With PET-OMAD-S (machine-learned potential), we obtain for AlAuMg₄ [I422] a formation energy of -0.2 eV per atom.

With HSE06, we obtain for AlRu₂Sc [Fm3̄m] (remark: doubtful: it includes the strain energy of another functional's geometry) a formation energy of -0.7 eV per atom.

With r²SCAN+SOC, we obtain for Ba3SrAg4Se6 [Cm] (remark: doubtful: it includes the strain energy of another functional's geometry) a formation energy of -1.4 eV per atom.

Calculations on CaIn₂Mg₄Sn₂Sr [Amm2] with r²SCAN yield a formation energy of -0.4 eV per atom.